Simulation summary

La$_2$Mg$_3$Pd$_2$Al (Cm) / DFT (r2SCAN) / volume-normalised absorption cross-section of a small spherical particle in water over 400–700 nm 19 μm²/μm³ / volume-normalised absorption cross-section of a small spherical particle in water over 700–1350 nm 5.3 μm²/μm³
TmRhGe (Pnma) / DFT (r2SCAN) / volume-normalised absorption cross-section of a small spherical particle in water over 400–700 nm 15 μm²/μm³ / volume-normalised absorption cross-section of a small spherical particle in water over 700–1350 nm 6.5 μm²/μm³
Ir3InGa2 (P4/mmm) / DFT (r2SCAN) / volume-normalised absorption cross-section of a small spherical particle in water over 400–700 nm 16 μm²/μm³ / volume-normalised absorption cross-section of a small spherical particle in water over 700–1350 nm 7.7 μm²/μm³
La$_2$RhGe$_3$ (Pmm2) / DFT (r2SCAN) / volume-normalised absorption cross-section of a small spherical particle in water over 400–700 nm 16 μm²/μm³ / volume-normalised absorption cross-section of a small spherical particle in water over 700–1350 nm 5.0 μm²/μm³
ordered LaPd$_2$Ga$_{0.5}$Al$_{0.5}$ (P-3m1) / DFT (r2SCAN) / volume-normalised absorption cross-section of a small spherical particle in water over 400–700 nm 23 μm²/μm³ / volume-normalised absorption cross-section of a small spherical particle in water over 700–1350 nm 6.5 μm²/μm³
L12 LuPt3 (Pm-3m) / DFT (r2SCAN) / volume-normalised absorption cross-section of a small spherical particle in water over 400–700 nm 7.7 μm²/μm³ / volume-normalised absorption cross-section of a small spherical particle in water over 700–1350 nm 5.6 μm²/μm³
LaRhBi$_2$ (P4/nmm) / r²SCAN+rVV10 / volume-normalised absorption cross-section of a small spherical particle in water over 400–700 nm 20 μm²/μm³ / volume-normalised absorption cross-section of a small spherical particle in water over 700–1350 nm 6.3 μm²/μm³
SrCaCuAu (Amm2) / DFT (r2SCAN) / volume-normalised absorption cross-section of a small spherical particle in water over 400–700 nm 35 μm²/μm³ / volume-normalised absorption cross-section of a small spherical particle in water over 700–1350 nm 8.1 μm²/μm³
ScRhAl (P-62m) / DFT (r2SCAN) / volume-normalised absorption cross-section of a small spherical particle in water over 400–700 nm 15 μm²/μm³ / volume-normalised absorption cross-section of a small spherical particle in water over 700–1350 nm 5.5 μm²/μm³
Hf$_2$TiAl (P4/mmm) / DFT (r2SCAN) / volume-normalised absorption cross-section of a small spherical particle in water over 400–700 nm 15 μm²/μm³ / volume-normalised absorption cross-section of a small spherical particle in water over 700–1350 nm 4.1 μm²/μm³
Pd$_3$Au$_4$Zn$_2$ (Immm) / DFT (r2SCAN) / volume-normalised absorption cross-section of a small spherical particle in water over 400–700 nm 22 μm²/μm³ / volume-normalised absorption cross-section of a small spherical particle in water over 700–1350 nm 5.1 μm²/μm³
CaRh$_3$C (Pm-3m) / DFT (r2SCAN) / volume-normalised absorption cross-section of a small spherical particle in water over 400–700 nm 14 μm²/μm³ / volume-normalised absorption cross-section of a small spherical particle in water over 700–1350 nm 3.9 μm²/μm³
ZnSc$_4$N$_3$ (P6$_3$/mmc) / DFT (r2SCAN) / volume-normalised absorption cross-section of a small spherical particle in water over 400–700 nm 22 μm²/μm³ / volume-normalised absorption cross-section of a small spherical particle in water over 700–1350 nm 12 μm²/μm³
Mg$_2$CuGa$_6$ (C2/m) / DFT (r2SCAN) / volume-normalised absorption cross-section of a small spherical particle in water over 400–700 nm 7.1 μm²/μm³ / volume-normalised absorption cross-section of a small spherical particle in water over 700–1350 nm 1.9 μm²/μm³
CaY$_4$Al$_5$ (P4/mmm) / DFT (r2SCAN) / volume-normalised absorption cross-section of a small spherical particle in water over 400–700 nm 12 μm²/μm³ / volume-normalised absorption cross-section of a small spherical particle in water over 700–1350 nm 3.3 μm²/μm³
Ta$_5$Ru$_3$ (Cmmm) / DFT (r2SCAN) / volume-normalised absorption cross-section of a small spherical particle in water over 400–700 nm 8.7 μm²/μm³ / volume-normalised absorption cross-section of a small spherical particle in water over 700–1350 nm 2.9 μm²/μm³
K2PdVSe4 (Fddd) / r²SCAN+rVV10 / volume-normalised absorption cross-section of a small spherical particle in water over 400–700 nm 14 μm²/μm³ / volume-normalised absorption cross-section of a small spherical particle in water over 700–1350 nm 4.5 μm²/μm³
La2YHfAs4 (P2/m) / r²SCAN+rVV10 / volume-normalised absorption cross-section of a small spherical particle in water over 400–700 nm 11 μm²/μm³ / volume-normalised absorption cross-section of a small spherical particle in water over 700–1350 nm 5.5 μm²/μm³
Sr$_2$Cu$_3$AuGa$_4$ (P-4m2) / DFT (r2SCAN) / volume-normalised absorption cross-section of a small spherical particle in water over 400–700 nm 30 μm²/μm³ / volume-normalised absorption cross-section of a small spherical particle in water over 700–1350 nm 3.9 μm²/μm³
ZrPd8Ga2 (C2/m) / DFT (r2SCAN) / volume-normalised absorption cross-section of a small spherical particle in water over 400–700 nm 14 μm²/μm³ / volume-normalised absorption cross-section of a small spherical particle in water over 700–1350 nm 5.2 μm²/μm³
TbHg (Pm-3m) / DFT (r2SCAN) / volume-normalised absorption cross-section of a small spherical particle in water over 400–700 nm 16 μm²/μm³ / volume-normalised absorption cross-section of a small spherical particle in water over 700–1350 nm 7.0 μm²/μm³
Rh5Ir3 (Pmm2) / DFT (r2SCAN) / volume-normalised absorption cross-section of a small spherical particle in water over 400–700 nm 6.4 μm²/μm³ / volume-normalised absorption cross-section of a small spherical particle in water over 700–1350 nm 1.6 μm²/μm³
BiScSe (P4/nmm) / r²SCAN+rVV10 / volume-normalised absorption cross-section of a small spherical particle in water over 400–700 nm 24 μm²/μm³ / volume-normalised absorption cross-section of a small spherical particle in water over 700–1350 nm 6.2 μm²/μm³
Y2IrAu (P4/mmm) / DFT (r2SCAN) / volume-normalised absorption cross-section of a small spherical particle in water over 400–700 nm 25 μm²/μm³ / volume-normalised absorption cross-section of a small spherical particle in water over 700–1350 nm 7.3 μm²/μm³
LaZr$_4$Zn$_5$ (P4/mmm) / DFT (r2SCAN) / volume-normalised absorption cross-section of a small spherical particle in water over 400–700 nm 13 μm²/μm³ / volume-normalised absorption cross-section of a small spherical particle in water over 700–1350 nm 4.7 μm²/μm³
La$_4$GeSeS$_2$ (P2/m) / r²SCAN+rVV10 / volume-normalised absorption cross-section of a small spherical particle in water over 400–700 nm 19 μm²/μm³ / volume-normalised absorption cross-section of a small spherical particle in water over 700–1350 nm 16 μm²/μm³
MnPtCuZn (F-43m) / DFT (r2SCAN) / volume-normalised absorption cross-section of a small spherical particle in water over 400–700 nm 14 μm²/μm³ / volume-normalised absorption cross-section of a small spherical particle in water over 700–1350 nm 4.8 μm²/μm³
V6Zn2C (P-62m) / DFT (r2SCAN) / volume-normalised absorption cross-section of a small spherical particle in water over 400–700 nm 11 μm²/μm³ / volume-normalised absorption cross-section of a small spherical particle in water over 700–1350 nm 3.5 μm²/μm³
Fe2Rh3Al (Cmmm) / DFT (r2SCAN) / volume-normalised absorption cross-section of a small spherical particle in water over 400–700 nm 11 μm²/μm³ / volume-normalised absorption cross-section of a small spherical particle in water over 700–1350 nm 4.4 μm²/μm³
Zr$_3$Ir$_2$ (P-3m1) / DFT (r2SCAN) / volume-normalised absorption cross-section of a small spherical particle in water over 400–700 nm 15 μm²/μm³ / volume-normalised absorption cross-section of a small spherical particle in water over 700–1350 nm 6.0 μm²/μm³
Y$_6$Ir$_5$ (Immm) / DFT (r2SCAN) / volume-normalised absorption cross-section of a small spherical particle in water over 400–700 nm 22 μm²/μm³ / volume-normalised absorption cross-section of a small spherical particle in water over 700–1350 nm 4.8 μm²/μm³
Ti$_5$Rh$_4$Ga (P4/mmm) / DFT (r2SCAN) / volume-normalised absorption cross-section of a small spherical particle in water over 400–700 nm 12 μm²/μm³ / volume-normalised absorption cross-section of a small spherical particle in water over 700–1350 nm 6.3 μm²/μm³